First-principles data

formula & space group & theory & average volume of calcium atoms by Bader partitioning [Å^3] & average volume of aluminum atoms by Bader partitioning [Å^3] & average volume of nitrogen atoms by Bader partitioning [Å^3] \\
\hline
Al3Ca7N2 & Cmmm & r²SCAN & 15.3 & 45.9 & 20.5 \\